Q: What does r2SCAN give for ZrMoCN (P-6)?
A: The electronic DOS in a window of about ±0.4 eV centered on the Fermi energy is 0.439 states/eV per atom.

Task: estimate the HISS result for Hf3Zr2TiSn2 (Fmmm, no. 69).
Answer: electronic DOS in a window of about ±0.4 eV centered on the Fermi energy 0.717 states/eV per atom and highest zone-center phonon frequency of the computed cell 200.5 cm^-1

Q: What does PBEsol give for SrNiRuSi2 (F222)?
A: The electronic DOS in a window of about ±0.4 eV centered on the Fermi energy is 0.443 states/eV per atom and the highest zone-center phonon frequency of the computed cell is 409.7 cm^-1.

Task: estimate the HISS result for Mg6Ga3Si2Ge (C2, no. 5) (-2.4% isotropic strain within the (001) plane).
Answer: electronic DOS in a window of about ±0.4 eV centered on the Fermi energy 0.151 states/eV per atom, elastic strain energy 11.08 meV atom⁻¹ and ⟨σ_∥⟩ (tension positive) -3.740 GPa

Q: What does HSE06 give for BaAl2GaSi (I4mm, no. 107)?
A: The electronic DOS in a window of about ±0.4 eV centered on the Fermi energy is 0.343 states/eV per atom and the highest zone-center phonon frequency of the computed cell is 317.8 cm^-1.

Task: estimate the r²SCAN+SOC result for Hf2MoC3 (C2/m, no. 12).
Answer: electronic DOS in a window of about ±0.4 eV centered on the Fermi energy 0.225 states/eV per atom

Q: What does LAK give for MnFe2Hf3Sb6 (P-31m)?
A: The electronic DOS in a window of about ±0.4 eV centered on the Fermi energy is 0.421 states/eV per atom.

Q: What does vdW-DF-cx give for CrFe2Ir9 (P-3m1, no. 164)?
A: The electronic DOS in a window of about ±0.4 eV centered on the Fermi energy is 1.071 states/eV per atom, the spin polarization ratio near the Fermi energy is 19.88 % and the largest atomic spin magnetic moment is 2.705 μB.

Q: What does r²SCAN+SOC give for Zr6Al2GaC3 (C2/m)?
A: The electronic DOS in a window of about ±0.4 eV centered on the Fermi energy is 0.352 states/eV per atom.

Task: estimate the PBEsol result for indium monoantimonide-IV (Cmcm, no. 63) ([100] axis strained uniaxially by -1.2%).
Answer: electronic DOS in a window of about ±0.4 eV centered on the Fermi energy 0.373 states/eV per atom, elastic strain energy 1.765 meV atom⁻¹ and uniaxial stress σ (positive in tension) -1.706 GPa

Q: What does HSEsol give for CrPdFe4 (F-43m)?
A: The electronic DOS in a window of about ±0.4 eV centered on the Fermi energy is 0.323 states/eV per atom, the spin polarization ratio near the Fermi energy is -16.24 % and the largest atomic spin magnetic moment is 3.802 μB.

Task: estimate the AM05 result for Ta2NbV3Mn6 (Cmmm).
Answer: electronic DOS in a window of about ±0.4 eV centered on the Fermi energy 0.522 states/eV per atom

Task: estimate the vdW-DF-cx result for Nb2Co2NiAl (P2/m, no. 10).
Answer: electronic DOS in a window of about ±0.4 eV centered on the Fermi energy 0.887 states/eV per atom

Q: What does PBEsol give for ScNi2In (Immm, no. 71) (remark: doubtful: the average over energy may be far from the value at the Fermi level itself, and can even change the other way)?
A: The electronic DOS in a window of about ±0.4 eV centered on the Fermi energy is 0.665 states/eV per atom.

Q: What does vdW-DF3-opt2 give for Ti2S3Se (P-3m1, no. 164)?
A: The electronic DOS in a window of about ±0.4 eV centered on the Fermi energy is 0.276 states/eV per atom.

Q: What does PBEsol+SOC give for Ba10LaMg (I4/mmm, no. 139)?
A: The electronic DOS in a window of about ±0.4 eV centered on the Fermi energy is 1.581 states/eV per atom.

Q: What does PBEsol give for In6N2AsPSb2 (Cm, no. 8)?
A: The electronic DOS in a window of about ±0.4 eV centered on the Fermi energy is 0.191 states/eV per atom, the highest zone-center phonon frequency of the computed cell is 482.6 cm^-1 and the E_mix (ref. In3NAsSb and In3NPSb, both P3m1) is 0.194 meV atom⁻¹.

Task: estimate the r2SCAN result for W2Mo4Co3Ru (Amm2, no. 38) (remark: doubtful: two programs disagree under PBEsol).
Answer: electronic DOS in a window of about ±0.4 eV centered on the Fermi energy 0.765 states/eV per atom and largest atomic spin magnetic moment 1.652 μB

Task: estimate the r2SCAN result for Pt10InGa (C2/m, no. 12).
Answer: electronic DOS in a window of about ±0.4 eV centered on the Fermi energy 0.783 states/eV per atom, highest zone-center phonon frequency of the computed cell 198.5 cm^-1 and E_mix (ref. Pt5In and Pt5Ga, both Cmmm) 7.391 meV atom⁻¹

Task: estimate the HISS result for Ga3AlNSbAs2 (Pm).
Answer: electronic DOS in a window of about ±0.4 eV centered on the Fermi energy 0.040 states/eV per atom and E_mix (ref. Ga3AlNAs3 and Ga3AlNSb3, both Pm) 27.03 meV atom⁻¹

Q: What does WC give for AuAgIn4 (P4/mmm, no. 123)?
A: The electronic DOS in a window of about ±0.4 eV centered on the Fermi energy is 0.341 states/eV per atom.

Task: estimate the LDA result for W2TiMoTe8 (P-6m2, no. 187).
Answer: electronic DOS in a window of about ±0.4 eV centered on the Fermi energy 0.310 states/eV per atom

Task: estimate the PBEsol+D3(BJ) result for CdGe2 (R-3m).
Answer: electronic DOS in a window of about ±0.4 eV centered on the Fermi energy 0.325 states/eV per atom

Task: estimate the rVV10 result for Pt5S3Se5Te2 (P3m1, no. 156) ((0001)-plane biaxial strain: -3%, cell clamped out of plane).
Answer: electronic DOS in a window of about ±0.4 eV centered on the Fermi energy 0.319 states/eV per atom and ⟨σ_∥⟩ (tension positive) -6.767 GPa

Q: What does r2SCAN give for ZrCuNi3Ga (R3m, no. 160)?
A: The electronic DOS in a window of about ±0.4 eV centered on the Fermi energy is 0.684 states/eV per atom and the highest zone-center phonon frequency of the computed cell is 375.4 cm^-1.

Task: estimate the mBEEF result for TaNbCo6Al4 (I4/mmm, no. 139) ((001)-plane biaxial strain: -2.25%, cell clamped out of plane).
Answer: electronic DOS in a window of about ±0.4 eV centered on the Fermi energy 0.438 states/eV per atom

Task: estimate the r²SCAN+rVV10 result for Mg2RuGa3 (R-3m, no. 166).
Answer: electronic DOS in a window of about ±0.4 eV centered on the Fermi energy 0.374 states/eV per atom

Task: estimate the HSE06 result for TiS (Pnma) (on the lattice of TiSe).
Answer: electronic DOS in a window of about ±0.4 eV centered on the Fermi energy 0.332 states/eV per atom and highest zone-center phonon frequency of the computed cell 348.8 cm^-1

Task: estimate the HSE06 result for TaNb3B3C (Cm, no. 8).
Answer: electronic DOS in a window of about ±0.4 eV centered on the Fermi energy 0.253 states/eV per atom and highest zone-center phonon frequency of the computed cell 646.1 cm^-1

Task: estimate the LDA result for IrC2 (Immm, no. 71) (fixed IrB2 cell).
Answer: electronic DOS in a window of about ±0.4 eV centered on the Fermi energy 0.492 states/eV per atom

Q: What does rev-vdW-DF2 give for TiTaWAl (P4mm, no. 99)?
A: The electronic DOS in a window of about ±0.4 eV centered on the Fermi energy is 0.578 states/eV per atom.

Q: What does BEEF-vdW give for Sc3Ni (Immm, no. 71)?
A: The electronic DOS in a window of about ±0.4 eV centered on the Fermi energy is 1.125 states/eV per atom.